Formula, Space group, experimental value, Functional, Result
zirconium tin carbide MAX phase, -, density 7.2 g/cm³ (theoretical density from lattice parameters), r2SCAN, theoretical density 7.19 g/cm3; energy relative to the most stable decomposition products -17 meV/atom; atomization energy per atom 6.44 eV atom⁻¹; total DOS at the Fermi energy 0.39 per eV per atom
MoO3, R3m, -, r2SCAN, magnetic moment 0.00 μ_B/atom
Ga2Mn, P4/mmm, -, r2SCAN, atomic volume 16.0 Å^3/atom
Ag2CdSSnTe3, P1, -, r2SCAN, magnetic moment 0.00 μ_B/atom
GeS4Te4V4, F-43m, -, HSE06, calculated bandgap 0.27 eV
c-indium(III) oxide, -, band gap 2.8 eV (cubic), an optimally tuned hybrid with spin-orbit coupling, calculated bandgap 3.06 eV
CoLaSb2, P4/nmm, -, r2SCAN, theoretical density 7.39 g/cm3; energy relative to the most stable decomposition products 85 meV/atom; atomization energy per atom 4.17 eV atom⁻¹; total DOS at the Fermi energy 0.42 per eV per atom
(11-23)-oriented Mn5Ni8Sn3 surface, R-3m, -, r2SCAN, surface energy 1.58 J m⁻²